[r2SCAN] Al4W [No. 229]: density = 4.74 g/cm³, energy above competing phases = 216 meV/atom, cohesive energy = 4.44 eV/atom [experiment: Al4W (Cm): density 6.04 g/cm³ (X-ray)]
[r2SCAN] Mg2ZnP2 [P3m1]: density = 3.19 g/cm³, energy above competing phases = 15 meV/atom, cohesive energy = 2.97 eV/atom